crystal; symmetry; system; method; result
Cd2Hg2SeTe3; Ima2; -; r2SCAN; atomic volume 34 Å^3/atom
Pb2Sn3HgTe6; C2/m; -2.4% uniaxial strain along [010]; TM; computed bandgap energy 0.0 eV